DFT results

We ran MVS on K2Li2SnTe4 (Fmm2) and found that its theoretical band gap is 1.83 eV.
When Hf13Re2Te10 (P1) (two solute atoms near each other) is calculated with rVV10, the density of states within about 0.4 eV of the Fermi level is 0.510 states/eV per atom.